defect chalcopyrite Al2ZnTe4, Cd replacing Zn, 1 in 5 by r2SCAN → theoretical largest gap near EF 2.170 eV, theoretical energy gap between occupied and unoccupied states 2.170 eV
orthorhombic FeK2C4O4 [Fddd, No. 70] by HISS → theoretical largest gap near EF 5.040 eV, theoretical energy gap between occupied and unoccupied states 5.040 eV
orthorhombic TiLi2K2Se4 [C222, No. 21] by HSE06 → formation energy -1.4 eV/atom
tetragonal Ga2Cu2Y [I4/mmm, No. 139], neutral vacant Cu site, 25-atom cell by PBEsol → density of states N(E) averaged over approximately EF ± 0.4 eV 0.532 states/eV per atom
YCr2O6 [P-31m], (11-20) surface, 9.8 Å film by HSE06 → IP 7.1 eV
tetragonal In2PBi(110) [I-42d, No. 122], 8.9 Å film by TASK → theoretical direct band gap 1.335 eV
tetragonal PtIr3(100) [I4/mmm, No. 139], 7.7 Å film by MS0 → theoretical energy band gap 0.0 eV
hexagonal Al3CuTi2(10-10) [P63/mmc, No. 194], 4.4 Å film by r2SCAN+D3(BJ) → density of states N(E) averaged over approximately EF ± 0.2 eV 0.798 states/eV per atom, spin polarization near the Fermi level 0.28 %, largest single-site spin moment (m_max) 0.866 μB
Mo3Ir2Cu3 [R32] by r2SCAN → density of states N(E) averaged over approximately EF ± 0.4 eV 0.648 states/eV per atom
monoclinic BiInAu [C2/m, No. 12] by PET-MAD-S 1.6 (machine-learned potential) → polycrystalline shear modulus in the Voigt-Reuss-Hill approximation 12.21 GPa, VRH Young's modulus 34.27 GPa, νH 0.403, isotropic aggregate VP 2.599 km s⁻¹, polycrystalline transverse sound velocity 1.048 km s⁻¹, Debye temperature from elastic constants 119.4 K
hexagonal In2NiY6 [P-62m, No. 189], Ta replacing Y (14-fold site), 1 in 18 by PBEsol → density of states N(E) averaged over approximately EF ± 0.4 eV 1.235 states/eV per atom
tetragonal Sn2NiSrGe [I4mm, No. 107], neutral vacant Sr site, 25-atom cell, from the pure elements by AM05 (remark: doubtful: it includes the strain energy of another functional's geometry) → ΔEf 3.2 eV